Compound; Space group; Case; Functional; Remark; Total spin magnetic moment of the cell [μB]; Highest spin moment of any atom [μB]
HMnCl3; P-1; neutral Cl vacancy (site 2 of 3), 30-atom cell; TASK; not the ground state; 29; 4.630
Ruddlesden-Popper Ba2SnO4; I4/mmm; Co substituting for Sn, 1 in 5; DFT-r2SCAN; doubtful; 5; 3.230
SrCsF3; No. 127; neutral Cs-on-Sr antisite, simulation box of 40 atoms; r²SCAN+D3(BJ); -; 1; 0.170
RaCuB2O5; C2; Al substituting for Cu, 12.5% Al; DFT-HSE06; -; 6; 0.756
SnPbLi2S2Se2; No. 5; As atom occupying a S lattice site, substituted fraction x = 1/8; MS2; -; 1; 0.286
TiN3Cl3; No. 2; neutral Cl-site vacancy (site 2 of 3), simulation box of 28 atoms; r²SCAN+D3(BJ); -; 1; 0.544
SnHgBaS4; No. 40; Bi atom occupying a Sn lattice site, substituted fraction x = 1/4; DFT-r2SCAN; -; 1; 0.266
WSeS; P-6m2; neutral W-on-S antisite, 24-atom cell; r²SCAN+rVV10; -; 2.003; 1.504
Ti3Pt2NiSi3; Imm2; neutral Ti-on-Pt antisite, 36-atom cell; DFT-r2SCAN; -; 4; 1.235
rhombohedral LaGaO3; R-3c; Sr substituting for La, 1 in 8; BLYP; doubtful; 0.206; 0.013
ordered CsCaP0.5As0.5; No. 99; Na atom occupying a Ca lattice site, substituted fraction x = 1/8; optB88-vdW; -; 1; 0.084
zinc-blende GaP; F-43m; Pt substituting for Ga, 1 in 27; DFT (LDA); doubtful; 0.006; 0.001